{"compound": "SiO₂(101) (α-cristobalite, 4.9 single silanols/nm²)", "system": "reaction O-NbF4* + H2O → O-NbF3(OH)* + HF (co-reactant's ligand exchange; following O-H* + NbF5 → O-NbF4* + HF; the grafted Nb is bonded to one O and one OH of the surface), calculated in a cell of 1.63 square nanometers", "method": "r2SCAN+rVV10", "zero-point correction to the barrier height measured from the adsorbed reactants [eV]": -0.04, "ΔE_ZPE of the TS, referenced to infinitely separated reactants [eV]": 0.04, "vibrational zero-point contribution to the adsorption energy ΔE_ads in the pre-reaction complex [eV]": 0.08, "zero-point energy correction to the reaction energy (separated reactants to separated products) [eV]": -0.02}